Sn3PO4F3 in R3, +1% biaxial strain in (0001), no Poisson relaxation by PBE => average nearest-neighbor distance ⟨dNN⟩ 1.862 Å, smallest first-neighbour distance of fluorine 2.116 Å, maximum first-shell F–neighbour separation r_max 2.325 Å
SnSi5Ge6 in C2, under biaxial strain of +2% in the (010) plane by PBE => computed electronic band gap 0.2 eV
gallium aluminum nitride Ga3AlN4 in P3m1, under biaxial strain of +1% in the (0001) plane by GLLB-SC => me* 0.23 m₀
intermetallic FeAl in Pm-3m, -2% axial strain in the [001] direction by LDA => magnetization M 0.3 μB/atom
intermetallic Y2MnFePb2 in P-4m2 by r2SCAN => total density of states (TDOS) at EF 0.606 states/eV per atom, DOS spin polarization near EF -62.27 %, largest local magnetic moment (spin contribution) 3.916 μB
indium gallium scandium nitride InGaSc2N4 in R3m, under biaxial strain of -1.5% in the (0001) plane by CHGNet 0.3.0 (machine-learned potential) => volume per atom 14 Å^3/atom
WMoS2Se2 in Pm by PBE+D3(BJ) (remark: doubtful) => me* 0.56 m₀
WMoSi4 in C2/m by PBEsol => lattice parameter a 8.450 Å, cell length b 3.198 Å, lattice parameter c 6.396 Å, theoretical density 8.140 g/cm3, average nearest-neighbor distance ⟨dNN⟩ 2.592 Å, β (conventional cell) 112.2 deg